First-principles data

A (001) slab of InSc2N3 (thickness ≈ 10 Å, indexed as {110} in the underlying cubic cell, Ga substituted for the outermost Sc) was studied in PBE, where its work function equals 5.03 eV. Within PBE+D3(BJ), Li8SeS3 (space group Pm-3m) (remark: doubtful: it includes the strain energy of another functional's geometry) is found to have a ΔH_mix relative to Li2Se (Fm-3m) and Li2S (Fm-3m) of 5.315 meV/atom. Within PET-OMat-S (machine-learned potential), the point defect B_C in C (space group Fd-3m, no. 227) (site fraction 1/54) is found to have a ΔE_sub of 1.24 eV. The (110) surface of B2 YRh (space group Pm-3m) (9.6 Å film) was studied in rev-vdW-DF2, where its work function equals 3.82 eV. The (0001) surface of hcp Cu (space group P63/mmc) (6.3 Å film) was studied in r2SCAN (remark: doubtful: it includes the strain energy of another functional's geometry), where its E_surf equals 1.56 J m-2. As measured, Cu (Fm-3m) has a mean surface energy of 1.67 J/m² (solid-vapour, used for boundary data at 1065 C). The point defect Sn_In (site 1 of 2) in In3Sc4N7 (space group C2/m, no. 12) (site fraction 1/6) was studied in PBEsol (remark: doubtful: it includes the strain energy of another functional's geometry), where its ΔE_sub equals 0.81 eV. Within optB86b-vdW, FeNiSe2 (space group P-3m1) (remark: doubtful: it includes the strain energy of another functional's geometry) is found to have a ΔEf of -0.16 eV per atom. Within MACE-MPA-0+D3(BJ) (machine-learned potential), the (001) surface of Al4GeO8 (space group C2/m) (7.6 Å film) is found to have an E_surf of 1.48 J m-2. Within PBE, the (001) surface of Co3Cu2 (space group Immm) (6.3 Å film) is found to have an average distance from each atom to its closest neighbor of 2.457 angstrom, a distance between the top and bottom atomic planes of the slab of 4.964 angstrom and a shortest interatomic contact of 2.419 angstrom. The point defect In_Cd in HgCdTe2 (space group R3m, no. 160) (dopant: In, 14.3%) was studied in PBEsol, where its average distance from the impurity site to the 4 nearest atoms equals 2.840 angstrom and its change in average atomic volume equals 1.193 %. a (110)-oriented B2 AgSc surface (space group Pm-3m, no. 221) (12.2-Å-thick slab) was studied in rev-vdW-DF2, where its DOS near EF (about ±0.2 eV) equals 1.082 states/eV per atom. Within PBEsol, the (110) surface of zinc-blende AlP (space group F-43m) (9.7 Å film) is found to have an E_surf of 1.00 J m-2.